DFT-HSE06 run on α-aluminum oxide, C–Zr defect pair (CAl–ZrAl), charge -1, spin 1/2, about C1 symmetry, nucleus: Al with 6 O at 1.81 to 2.04 Å, 3.13 Å from the atom with the most spin (remark: this charge is never the stable one; the isotropic part lacks core polarization) finished: ²⁷Al principal hyperfine constant A_ii (smallest in magnitude) = 15.9 MHz, ²⁷Al principal hyperfine constant A_ii (middle in magnitude) = 16.0 MHz, principal ²⁷Al hyperfine coupling of largest magnitude = 21.2 MHz
DFT-HSE06 run on wurtzite aluminum nitride (P6_3mc, #186), Ru substituting for Al (RuAl), charge 0, spin 1/2, about C1 symmetry, nucleus: Al with 4 N at 1.86 to 1.89 Å, 3.21 Å from the atom with the most spin (remark: the isotropic part lacks core polarization) finished: ²⁷Al principal hyperfine constant A_ii (smallest in magnitude) = 21.5 MHz, ²⁷Al principal hyperfine constant A_ii (middle in magnitude) = 22.0 MHz, principal ²⁷Al hyperfine coupling of largest magnitude = 26.5 MHz